Compound; Symmetry; System; Theory; Remark; Static dielectric constant
orthorhombic Li₃ClI₂; Imm2; biaxial ε_∥ = +1.5%, (001) plane; r2SCAN; -; 5.1
orthorhombic SrLaAgSeTe₂; Cmcm; -; PBEsol; doubtful; 16.9
tetragonal germanium diselenide (GeSe₂); I4̄2d; biaxial ε_∥ = +3%, (110) plane; r2SCAN; -; 9.2
rhombohedral MgZn₃Si₂S₈; R3̄m; -; r2SCAN; doubtful; 18.2